Simulation summary

Formula; Case; Method; Smallest bond length between O of the adsorbate and Ir of the surface [angstrom]; O–C bond distance in the adsorbate [angstrom]; C–H bond distance in the adsorbate [angstrom]
HCOO adsorbed on the (211) face of iridium after preadsorption of 1.6 C5H4CH3 groups per nm²; 1.82 nm² cell; rev-vdW-DF2; 2.09; 1.27; 1.10